Calculated properties

With r²SCAN, we obtain for α-MoGe2 a net magnetic moment of 0.00 μB per atom.